DFT results

V6FeIr (Pm-3), Al substituting for Fe, 1 in 4 by r²SCAN+rVV10 → substitution energy E_sub -0.5 eV
TbRh2Ge2 (I4/mmm), (100) surface, 8.2 Å film by DFT (PBEsol) → computed energy gap 0.0 eV
ScNiAl (P-62m), (10-10) surface plane, 11.8 Å slab by HSE06 hybrid DFT (remark: doubtful) → density of electronic states g(E) within roughly 0.2 eV on either side of the Fermi level 0.581 states/eV per atom
Ca2Pd6Si (R-3m), Sn-on-Si substitution (Sn_Si), substitution level 1/4 by r2SCAN meta-GGA → density of electronic states g(E) within roughly 0.4 eV on either side of the Fermi level 0.228 states/eV per atom
Hf6CrSn2 (P-62m) by DFT (PBEsol) → volume per atom 20 Å^3/atom
Ag2Cr3TaS8 (R-3m), neutral Cr-on-Ag antisite, 28-atom cell, from the pure elements by HSE06 hybrid DFT (remark: doubtful: it includes the strain energy of another functional's geometry) → energy of formation -0.6 eV
B20 CoSi (P213) by r2SCAN meta-GGA → a-axis lattice constant 4.383 Å; vs expt.: a = 4.444 Å (cubic)
Rb2RhCo2S4 (Fmmm), Pd substituting for Co, 1 in 8 by r2SCAN meta-GGA → total spin moment ms of the cell 11 μ_B, largest on-site spin moment 1.231 μ_B